r2SCAN predicts that the (001) surface of CdCl2 (Pnnm) (9.7 Å film) has an E_surf of 0.39 J m⁻².
PET-MAD-S 1.6 (machine-learned potential) predicts that Re3Ir (I4/mmm) has a ΔE_f of -0.04 eV atom⁻¹.